First-principles data

When adsorbed CH3CH(CH2)CH3 on the Al/Ni-terminated (110) surface of NiAl (0.94 nm² cell) is calculated with RPBE//rev-vdW-DF2 (remark: not checked against measurements), the E_f per adsorbate at 1.1 nm⁻² (average, referenced to CH4(g) and H2(g)) is 3.83 eV, the E_f per adsorbate at 2.1 nm⁻² (average, referenced to CH4(g) and H2(g)) is 3.83 eV, the E_f per adsorbate at 3.2 nm⁻² (average, referenced to CH4(g) and H2(g)) is 3.95 eV, the E_f per adsorbate at 4.3 nm⁻² (average, referenced to CH4(g) and H2(g)) is 4.04 eV and the E_f per adsorbate at 5.3 nm⁻² (average, referenced to CH4(g) and H2(g)) is 4.64 eV. When adsorbed SiH on the Co/Si-terminated (110) surface of CoSi2 (1.21 nm² cell) is calculated with RPBE//rev-vdW-DF2 (remark: not checked against measurements; at best metastable in rev-vdW-DF2), the E_f per adsorbate at 12.4 nm⁻² (average, referenced to SiH4(g) and H2(g)) is -0.17 eV, the E_f per adsorbate at 13.2 nm⁻² (average, referenced to SiH4(g) and H2(g)) is -0.06 eV and the E_f per adsorbate at 14.0 nm⁻² (average, referenced to SiH4(g) and H2(g)) is 0.01 eV. When an adlayer of atomic Sc on Sc/Si-terminated ScSi(010) (axes c < a < b) (1.16 nm² cell) is calculated with rev-vdW-DF2 (remark: not checked against measurements; lies above a mixture of thinner and denser layers in rev-vdW-DF2; the program warned about an electronic state), the average formation energy per adsorbate at a coverage of 5.2 nm⁻², relative to bulk Sc is 0.44 eV and the average formation energy per adsorbate at a coverage of 7.7 nm⁻², relative to bulk Sc is 0.29 eV. We ran RPBE//rev-vdW-DF2 on an adlayer of acac on Mo(110) (1.75 nm² cell, acac: acetylacetonate) (remark: not checked against measurements) and found that its average formation energy ΔE_form per adsorbed species at 0.6 adsorbates/nm², with gaseous CH4, H2O and H2 as references is 4.79 eV, its average formation energy ΔE_form per adsorbed species at 1.1 adsorbates/nm², with gaseous CH4, H2O and H2 as references is 4.80 eV, its average formation energy ΔE_form per adsorbed species at 1.7 adsorbates/nm², with gaseous CH4, H2O and H2 as references is 4.85 eV, its average formation energy ΔE_form per adsorbed species at 2.3 adsorbates/nm², with gaseous CH4, H2O and H2 as references is 4.97 eV and its average formation energy ΔE_form per adsorbed species at 2.9 adsorbates/nm², with gaseous CH4, H2O and H2 as references is 5.13 eV. When a layer of adsorbed C atoms on Si/Ti-terminated C54 TiSi2(131) (lattice parameters a < b < c) (1.11 nm² cell) is calculated with RPBE//rev-vdW-DF2 (remark: not checked against measurements; the surface itself rearranges; lies above a mixture of thinner and denser layers in rev-vdW-DF2), the E_f per adsorbate at 3.6 nm⁻² (average, referenced to CH4(g) and H2(g)) is 2.25 eV. When SiF adsorbed on Ni-terminated δ-Ni2Si(100) (axes b < a < c) (1.05 nm² cell) is calculated with rev-vdW-DF2 (remark: not checked against measurements; the surface itself rearranges; at best metastable in rev-vdW-DF2), the average formation energy ΔE_form per adsorbed species at 15.3 adsorbates/nm², with gaseous HF, SiH4 and H2 as references is -1.23 eV. When Al-terminated RuAl(100) with an adlayer of CH3O (1.07 nm² cell) is calculated with optB88-vdW//rev-vdW-DF2 (remark: not checked against measurements; the surface itself rearranges; at best metastable in rev-vdW-DF2; a forced packing, past saturation), the average formation energy ΔE_form per adsorbed species at 13.0 adsorbates/nm², with gaseous CH4, H2O and H2 as references is 0.49 eV. When an adlayer of hfac on Ir(111) (1.61 nm² cell, hfac: hexafluoroacetylacetonate) is calculated with r2SCAN+rVV10//rev-vdW-DF2 (remark: not checked against measurements; a forced packing, past saturation), the E_form per adsorbate (average), coverage 3.7 nm⁻², gas-phase references H2O, CH4, HF and H2 is 9.95 eV. When an adlayer of OH on Pt(111) (1.29 nm² cell) is calculated with optB88-vdW//rev-vdW-DF2, the E_f per adsorbate at 17.1 nm⁻² (average, referenced to H2O(g) and H2(g)) is 0.76 eV. When CHC adlayer on the Rh(211) surface (1.07 nm² cell) is calculated with optB88-vdW//rev-vdW-DF2, the E_f per adsorbate at 7.5 nm⁻² (average, referenced to CH4(g) and H2(g)) is 2.43 eV. When Si-terminated NbSi2(10-12) with an adlayer of CH3O (1.53 nm² cell) is calculated with r2SCAN+rVV10//rev-vdW-DF2 (remark: not checked against measurements; the surface itself rearranges; may be far too high, as forms that rebuild the surface were set aside), the average formation energy ΔE_form per adsorbed species at 12.4 adsorbates/nm², with gaseous CH4, H2O and H2 as references is 0.58 eV and the average formation energy ΔE_form per adsorbed species at 13.0 adsorbates/nm², with gaseous CH4, H2O and H2 as references is 0.69 eV. When adsorbed CH on the Ni/Si-terminated (111) surface of NiSi (1.16 nm² cell) is calculated with rev-vdW-DF2 (remark: not checked against measurements), the E_f per adsorbate at 0.9 nm⁻² (average, referenced to CH4(g) and H2(g)) is 0.94 eV, the E_f per adsorbate at 3.5 nm⁻² (average, referenced to CH4(g) and H2(g)) is 1.07 eV and the E_f per adsorbate at 5.2 nm⁻² (average, referenced to CH4(g) and H2(g)) is 1.07 eV. We ran RPBE//rev-vdW-DF2 on atomic O adlayer on Ru(10-15) (1.35 nm² cell) and found that its average formation energy per adsorbed species at 0.7 per square nanometre, relative to O2 in the gas phase is -2.82 eV, its average formation energy per adsorbed species at 3.0 per square nanometre, relative to O2 in the gas phase is -2.69 eV, its average formation energy per adsorbed species at 5.9 per square nanometre, relative to O2 in the gas phase is -2.32 eV, its average formation energy per adsorbed species at 8.9 per square nanometre, relative to O2 in the gas phase is -2.11 eV, its average formation energy per adsorbed species at 11.8 per square nanometre, relative to O2 in the gas phase is -1.92 eV and its average formation energy per adsorbed species at 13.3 per square nanometre, relative to O2 in the gas phase is -1.82 eV. When the OH(ads) layer on TaN(10-11) (ε phase, N-term.) (1.12 nm² cell) is calculated with optB88-vdW//rev-vdW-DF2 (remark: not checked against measurements), the E_f per adsorbate at 0.9 nm⁻² (average, referenced to H2O(g) and H2(g)) is -2.21 eV, the E_f per adsorbate at 3.6 nm⁻² (average, referenced to H2O(g) and H2(g)) is -2.22 eV, the E_f per adsorbate at 5.4 nm⁻² (average, referenced to H2O(g) and H2(g)) is -2.00 eV, the E_f per adsorbate at 7.1 nm⁻² (average, referenced to H2O(g) and H2(g)) is -1.91 eV, the E_f per adsorbate at 8.9 nm⁻² (average, referenced to H2O(g) and H2(g)) is -1.81 eV and the E_f per adsorbate at 10.7 nm⁻² (average, referenced to H2O(g) and H2(g)) is -1.65 eV. When Si-terminated TaSi2(10-12) with an adlayer of (CH3)3CN (1.53 nm² cell) is calculated with optB88-vdW//rev-vdW-DF2 (remark: not checked against measurements), the average formation energy ΔE_form per adsorbed species at 0.7 adsorbates/nm², with gaseous CH4, NH3 and H2 as references is 1.44 eV, the average formation energy ΔE_form per adsorbed species at 1.3 adsorbates/nm², with gaseous CH4, NH3 and H2 as references is 1.46 eV, the average formation energy ΔE_form per adsorbed species at 2.0 adsorbates/nm², with gaseous CH4, NH3 and H2 as references is 1.51 eV, the average formation energy ΔE_form per adsorbed species at 2.6 adsorbates/nm², with gaseous CH4, NH3 and H2 as references is 1.57 eV, the average formation energy ΔE_form per adsorbed species at 3.3 adsorbates/nm², with gaseous CH4, NH3 and H2 as references is 1.79 eV and the average formation energy ΔE_form per adsorbed species at 3.9 adsorbates/nm², with gaseous CH4, NH3 and H2 as references is 2.05 eV. We ran optB88-vdW//rev-vdW-DF2 on SiCl adlayer on the Co(0001) surface (0.85 nm² cell) (remark: not checked against measurements) and found that its average formation energy ΔE_form per adsorbed species at 1.2 adsorbates/nm², with gaseous SiH4, HCl and H2 as references is -1.94 eV, its average formation energy ΔE_form per adsorbed species at 4.7 adsorbates/nm², with gaseous SiH4, HCl and H2 as references is -2.04 eV, its average formation energy ΔE_form per adsorbed species at 5.9 adsorbates/nm², with gaseous SiH4, HCl and H2 as references is -2.03 eV, its average formation energy ΔE_form per adsorbed species at 7.1 adsorbates/nm², with gaseous SiH4, HCl and H2 as references is -2.05 eV, its average formation energy ΔE_form per adsorbed species at 9.4 adsorbates/nm², with gaseous SiH4, HCl and H2 as references is -1.86 eV and its average formation energy ΔE_form per adsorbed species at 10.6 adsorbates/nm², with gaseous SiH4, HCl and H2 as references is -1.71 eV. We ran rev-vdW-DF2 on an adlayer of atomic Co on Al/Co-terminated CoAl(110) (0.91 nm² cell) (remark: not checked against measurements; at best metastable in rev-vdW-DF2) and found that its average formation energy per adsorbate at a coverage of 19.7 nm⁻², relative to bulk Co is 0.40 eV. When an adlayer of N(CH3)2 on Si-terminated PtSi(011) (axes b < a < c) (1.58 nm² cell) is calculated with rev-vdW-DF2 (remark: not checked against measurements), the average formation energy ΔE_form per adsorbed species at 0.6 adsorbates/nm², with gaseous CH4, NH3 and H2 as references is 0.48 eV, the average formation energy ΔE_form per adsorbed species at 1.9 adsorbates/nm², with gaseous CH4, NH3 and H2 as references is 0.47 eV, the average formation energy ΔE_form per adsorbed species at 2.5 adsorbates/nm², with gaseous CH4, NH3 and H2 as references is 0.48 eV, the average formation energy ΔE_form per adsorbed species at 3.2 adsorbates/nm², with gaseous CH4, NH3 and H2 as references is 0.49 eV, the average formation energy ΔE_form per adsorbed species at 3.8 adsorbates/nm², with gaseous CH4, NH3 and H2 as references is 0.50 eV and the average formation energy ΔE_form per adsorbed species at 4.4 adsorbates/nm², with gaseous CH4, NH3 and H2 as references is 0.56 eV. When an adlayer of atomic I on Mo/Si-terminated tetragonal MoSi2(110) (1.25 nm² cell) is calculated with RPBE//rev-vdW-DF2 (remark: not checked against measurements), the average formation energy per adsorbed species at 5.6 per square nanometre, relative to I2 in the gas phase is -1.24 eV, the average formation energy per adsorbed species at 6.4 per square nanometre, relative to I2 in the gas phase is -1.00 eV and the average formation energy per adsorbed species at 7.2 per square nanometre, relative to I2 in the gas phase is -0.85 eV. When an adlayer of NH on Al-terminated Al3Ta(110) (1.4 nm² cell) is calculated with rev-vdW-DF2 (remark: not checked against measurements), the E_f per adsorbate at 0.7 nm⁻² (average, referenced to NH3(g) and H2(g)) is -0.91 eV, the E_f per adsorbate at 2.2 nm⁻² (average, referenced to NH3(g) and H2(g)) is -0.91 eV and the E_f per adsorbate at 4.3 nm⁻² (average, referenced to NH3(g) and H2(g)) is -0.81 eV. When a layer of C adatoms on Si-terminated IrSi (011) (axes b < a < c) (1.57 nm² cell) is calculated with rev-vdW-DF2 (remark: not checked against measurements), the E_f per adsorbate at 0.6 nm⁻² (average, referenced to CH4(g) and H2(g)) is 2.89 eV and the E_f per adsorbate at 2.5 nm⁻² (average, referenced to CH4(g) and H2(g)) is 2.81 eV. When P/RuSi(110) with mixed Ru/Si termination (CsCl-type) (0.97 nm² cell) is calculated with r2SCAN+rVV10//rev-vdW-DF2 (remark: not checked against measurements; lies above a mixture of thinner and denser layers in rev-vdW-DF2), the E_f per adsorbate at 12.3 nm⁻² (average, referenced to PH3(g) and H2(g)) is -0.53 eV. We ran r2SCAN+rVV10//rev-vdW-DF2 on an adlayer of iPr-amd on Ni(111) (1.32 nm² cell, iPr-amd: N,N'-diisopropylacetamidinate) (remark: not checked against measurements; the surface itself rearranges; at best metastable in rev-vdW-DF2; a forced packing, past saturation; its magnetic state may differ from rev-vdW-DF2's) and found that its average formation energy ΔE_form per adsorbed species at 3.0 adsorbates/nm², with gaseous CH4, NH3 and H2 as references is 8.18 eV. We ran optB88-vdW//rev-vdW-DF2 on an adlayer of CH on Si-terminated MnP-type RhSi(011) (axes b < a < c) (1.58 nm² cell) (remark: not checked against measurements; the surface itself rearranges) and found that its E_f per adsorbate at 12.0 nm⁻² (average, referenced to CH4(g) and H2(g)) is 2.05 eV and its E_f per adsorbate at 12.6 nm⁻² (average, referenced to CH4(g) and H2(g)) is 2.17 eV.